CuNiSb (P4/nmm), on the lattice of RhNiSb by r2SCAN → mean distance to the closest neighbouring atom 2.589 Å, average distance from the Cu site to its 13 nearest neighbors 2.972 Å
In₂SbGaAlAs₅ (Cm, #8), [001] axis strained by +4.5%, remaining dimensions unchanged by r2SCAN → mean distance to the closest neighbouring atom 2.550 Å, d_min(Al–first shell) 2.467 Å, longest center-to-vertex distance in the Al coordination polyhedron 2.548 Å
Y₆In₃PN₂ (C2/m, #12), using the Sc₆In₃PN₂ cell parameters by r2SCAN → mean distance to the closest neighbouring atom 2.515 Å, average distance from the Y site to its 3 nearest neighbors 2.405 Å
MgZnO2 (R3m), -1.5% biaxial strain in the (0001) plane, other dimensions held by PBEsol → mean distance to the closest neighbouring atom 1.951 Å, d_min(Zn–first shell) 1.953 Å, longest center-to-vertex distance in the Zn coordination polyhedron 1.961 Å
In3Al2P4Sb (R3m), on the lattice of In3Al2As4Sb by r2SCAN → mean distance to the closest neighbouring atom 2.568 Å, average distance from the P site to its 4 nearest neighbors 2.582 Å
Sc₆Ga₂C (Fm-3m, #225), using the Sc₆Ga₂O cell parameters by r2SCAN → mean distance to the closest neighbouring atom 2.379 Å, average distance from the C site to its 6 nearest neighbors 2.174 Å
Ti2S (P-3m1), on the lattice of Hf2S by r2SCAN → mean distance to the closest neighbouring atom 2.591 Å, average distance from the Ti site to its 3 nearest neighbors 2.591 Å
Sn₂Pt₂S₇Te (Cm, #8), applied [001]–[010] shear of +5.4% by HSE06 → mean distance to the closest neighbouring atom 2.431 Å, d_min(Pt–first shell) 2.360 Å, longest center-to-vertex distance in the Pt coordination polyhedron 2.641 Å
Cd₄S₃Te (Cm, #8), [100] axis strained by -1.5%, remaining dimensions unchanged by HSE06 → mean distance to the closest neighbouring atom 2.575 Å, d_min(S–first shell) 2.527 Å, longest center-to-vertex distance in the S coordination polyhedron 2.594 Å
Al₂SiTe (I-42d, #122), applied [001]–[100] shear of +1.5% by HSE06 → mean distance to the closest neighbouring atom 2.505 Å, d_min(Te–first shell) 2.733 Å, longest center-to-vertex distance in the Te coordination polyhedron 2.748 Å
TiSi₂C₃ (Pmm2, #25), using the ZrSi₂C₃ cell parameters by r2SCAN → mean distance to the closest neighbouring atom 1.968 Å, average distance from the Ti site to its 4 nearest neighbors 2.073 Å
MgTiCuPt (I-4m2, #119), using the MgTiIrPt cell parameters by r2SCAN → mean distance to the closest neighbouring atom 2.708 Å, average distance from the Cu site to its 12 nearest neighbors 2.787 Å
Ni₂CuIn (P4/mmm, #123), using the Pd₂CuIn cell parameters by r2SCAN → mean distance to the closest neighbouring atom 2.747 Å, average distance from the Ni site to its 12 nearest neighbors 2.787 Å
Al3P2As (I-4m2), +1.5% biaxial strain in the (001) plane, other dimensions held by r2SCAN → mean distance to the closest neighbouring atom 2.414 Å, d_min(Al–first shell) 2.404 Å, longest center-to-vertex distance in the Al coordination polyhedron 2.460 Å
Cd2SiO4 (I4/mmm), on the lattice of Sr2SiO4 by r2SCAN → mean distance to the closest neighbouring atom 2.027 Å, average distance from the Cd site to its 9 nearest neighbors 2.588 Å
GeZr₃O₈ (I-42m, #121), using the HfZr₃O₈ cell parameters by r2SCAN → mean distance to the closest neighbouring atom 1.958 Å, average distance from the Ge site to its 4 nearest neighbors 1.785 Å
Sb₃Se₂ (R-3m, #166), -3.6% (0001) biaxial strain, out-of-plane dimension fixed by r2SCAN → mean distance to the closest neighbouring atom 2.833 Å, d_min(Se–first shell) 2.835 Å, longest center-to-vertex distance in the Se coordination polyhedron 3.291 Å
MgInAlO4 (R3m), +2% uniaxial strain along [0001], other dimensions held by r2SCAN → mean distance to the closest neighbouring atom 1.957 Å, d_min(O–first shell) 1.879 Å, longest center-to-vertex distance in the O coordination polyhedron 2.191 Å
Sn4ZnS2Se3 (Imm2), on the lattice of Cd4ZnS2Se3 by r2SCAN → mean distance to the closest neighbouring atom 2.509 Å, average distance from the Sn site to its 4 nearest neighbors 2.764 Å
InGa₄Sb₅ (R3m, #160), +2.4% (0001) biaxial strain, out-of-plane dimension fixed by r2SCAN → mean distance to the closest neighbouring atom 2.696 Å, d_min(Ga–first shell) 2.672 Å, longest center-to-vertex distance in the Ga coordination polyhedron 2.732 Å
cubic LuH₂, applied [001]–[110] shear of +3% by r2SCAN → mean distance to the closest neighbouring atom 2.147 Å, d_min(Lu–first shell) 2.147 Å, longest center-to-vertex distance in the Lu coordination polyhedron 2.178 Å
Ta₂Co₃Cu (R-3m, #166), applied [0001]–[1-100] shear of +2.25% by r2SCAN → mean distance to the closest neighbouring atom 2.473 Å, d_min(Co–first shell) 2.327 Å, longest center-to-vertex distance in the Co coordination polyhedron 2.392 Å
BeH₂ (I-42d, #122), [100] axis strained by -3.6%, remaining dimensions unchanged by r2SCAN → mean distance to the closest neighbouring atom 1.421 Å, d_min(H–first shell) 1.419 Å, longest center-to-vertex distance in the H coordination polyhedron 1.426 Å
AgAlSe2 (P-4m2), +2.4% biaxial strain in the (001) plane, other dimensions held by r2SCAN → mean distance to the closest neighbouring atom 2.507 Å, d_min(Al–first shell) 2.446 Å, longest center-to-vertex distance in the Al coordination polyhedron 2.446 Å
cubic AlP, applied [110]–[001] shear of +1.5% by r2SCAN → mean distance to the closest neighbouring atom 2.365 Å, d_min(P–first shell) 2.365 Å, longest center-to-vertex distance in the P coordination polyhedron 2.380 Å
MgHgO₂ (R-3m, #166) by HSE06 (remark: doubtful: two programs disagree under PBEsol) → mean distance to the closest neighbouring atom 2.017 Å
MgCdZn₂S₄ (I-42m, #121), using the MgCdZn₂Se₄ cell parameters by r2SCAN → mean distance to the closest neighbouring atom 2.504 Å, average distance from the S site to its 4 nearest neighbors 2.536 Å
SrLa₂Se₂F₄ (I4/mmm, #139), using the SrLa₂S₂F₄ cell parameters by HSE06 → mean distance to the closest neighbouring atom 2.606 Å, average distance from the Se site to its 9 nearest neighbors 3.114 Å
RuPdNi₂ (P4/mmm, #123), using the MnPdNi₂ cell parameters by r2SCAN → mean distance to the closest neighbouring atom 2.600 Å, average distance from the Ru site to its 12 nearest neighbors 2.603 Å
In₄Al₂PBi₅ (P3m1, #156), using the In₄Al₂PSb₅ cell parameters by r2SCAN → mean distance to the closest neighbouring atom 2.702 Å, average distance from the Bi site to its 4 nearest neighbors 2.777 Å
Hf2ZnCd (P4/mmm), on the lattice of Hf2ZnIn by r2SCAN → mean distance to the closest neighbouring atom 2.928 Å, average distance from the Cd site to its 12 nearest neighbors 3.106 Å
ZrMo₄VN₆ (R3, #146), using the ZrNb₄VN₆ cell parameters by r2SCAN → mean distance to the closest neighbouring atom 2.161 Å, average distance from the Mo site to its 6 nearest neighbors 2.191 Å